* AgPH₂Se₂ in C2/m: r²SCAN+rVV10 nearest neighbours (P–H) 1.41 Å, nearest neighbours (P–Se) 2.18 Å, nearest neighbours (Ag–Se) 2.69 Å
* BaCaBe₂(BO₃)₂F₂ in P-3c1: r²SCAN shifted to the HSE06 gap onset of direct absorption at 1 per μm 8.19 eV, computed onset above band gap 0.33 eV, onset of direct absorption at 10 per μm 8.60 eV, direct absorption at 589 nm 0.00 per μm, efficiency of an ideal solar cell 0.5 μm thick by direct absorption 0.0 %
* LiB in P63/mmc: DFT-r2SCAN nearest neighbours (B–B) 1.55 Å, nearest neighbours (Li–B) 2.32 Å
* V₄GeC₂P in P-6m2: DFT-r2SCAN computed band gap 0.00 eV